Computed values

- monoclinic zirconium oxide, defect pair of interstitial O and a Hf substitutional on Zr, charge -1, spin 1/2, about C1 symmetry, nucleus: Zr with 8 O at 2.07 to 2.36 Å, 2.21 Å from the atom with the most spin: PBEsol on HSE06 geometries (remark: this charge is never the stable one; the isotropic part is numerically unsure by about 3 MHz; the isotropic part lacks core polarization) isotropic ⁹¹Zr hyperfine coupling a 9.74 MHz